DFT results

- Li₂CdI₄ [Cmmm, orthorhombic]: r2SCAN+D3(BJ) formation energy -1.31 eV per atom
- Hf2ZrTi3Al6 [C2/m]: rMS-RPBEl formation energy -0.40 eV per atom
- TaWMoP₃ [R3, rhombohedral]: GGA-PBEsol formation energy -0.75 eV per atom
- β1-Cu₃Al: GGA-PBEsol formation energy -0.18 eV per atom; vs observed: Cu3Al (phase not stated): formation enthalpy -16.8 kcal/mol (298 K)
- HfSiGe₂O₈ [Pmmm, orthorhombic]: GGA-PBEsol formation energy -2.30 eV per atom
- Sc4PAsBiSb [P2/m]: r²SCAN formation energy -1.30 eV per atom
- ZrNb₂Al [P4/mmm, tetragonal]: r²SCAN formation energy -0.12 eV per atom
- CoAgGaSe2S [P1]: PET-OMat-S (machine-learned potential) (remark: not the ground state) formation energy -0.32 eV per atom
- LuTaN₂O [Pmc2₁, orthorhombic]: MACE-MPA-0 (machine-learned potential) formation energy -2.02 eV per atom
- AlRhF₆ [R-3, rhombohedral]: GGA-PBEsol formation energy -2.49 eV per atom
- CdAgGaSe₂S [P1, triclinic]: HSE formation energy -0.64 eV per atom
- ordered Mg₁.₇₅Zn₀.₂₅Si [P-43m, cubic]: SCAN formation energy -0.14 eV per atom
- Mg₃Zn₃S₄Se₂ [P3m1, trigonal]: SCAN (remark: doubtful: it includes the strain energy of another functional's geometry) formation energy -1.24 eV per atom
- BaSr5Ni2O8 [C2]: SOGGA formation energy -2.20 eV per atom
- Nb₂AlC [R3m, rhombohedral]: HSE (remark: doubtful: it includes the strain energy of another functional's geometry) formation energy -0.67 eV per atom
- LaGe5 [Immm]: HSE formation energy -0.28 eV per atom
- ordered In₀.₆Al₀.₄Sb₀.₂As₀.₈ [R3m, rhombohedral]: LDA formation energy -0.23 eV per atom
- Ti₂GaN [R3m, rhombohedral]: HSE (remark: doubtful: it includes the strain energy of another functional's geometry) formation energy -1.27 eV per atom
- InGaMo2O8 [P-3m1]: r²SCAN formation energy -1.94 eV per atom
- RhNiAs [F-43m, cubic]: vdW-DF2 (remark: doubtful: it includes the strain energy of another functional's geometry) formation energy 0.10 eV per atom
- SnI2 [R-3m]: rev-vdW-DF2 formation energy -0.82 eV per atom; vs observed: SnI2 (monoclinic, C2/m): formation enthalpy -144 kJ/mol, or -0.497 eV/atom
- RbCdYCl₆ [P312, trigonal]: LAK (remark: doubtful: it includes the strain energy of another functional's geometry) formation energy -2.24 eV per atom
- NbIrSi [F-43m, cubic]: RPA@r2SCAN formation energy -0.70 eV per atom
- Ta₂NbIrNi₂ [I4mm, tetragonal]: SOGGA formation energy -0.28 eV per atom
- ordered Sn₀.₂₅Ge₀.₁₂₅Si₀.₆₂₅ [Cmm2, orthorhombic]: LDA formation energy 0.10 eV per atom
- Ta₅Pt [C2/m, monoclinic]: RPA@r2SCAN formation energy -0.28 eV per atom
- AlBNAs [Pmm2, orthorhombic]: PET-MAD-S 1.6 (machine-learned potential) formation energy -0.22 eV per atom
- corundum-type vanadium trioxide: GGA-PBEsol (remark: doubtful) formation energy -2.37 eV per atom; vs observed: formation enthalpy -1218.8 kJ/mol (hexagonal, 298 K)
- CaPbCdO₂Cl₂ [Cm, monoclinic]: WC (remark: doubtful: it includes the strain energy of another functional's geometry) formation energy -1.71 eV per atom
- K3H2F [P-3m1]: r²SCAN formation energy -1.16 eV per atom
- MoTiSiGe3 [C2]: PET-MAD-S 1.6 (machine-learned potential) formation energy -0.29 eV per atom
- Ba₂CuAgC [P4/mmm, tetragonal]: GGA-PBEsol formation energy 0.13 eV per atom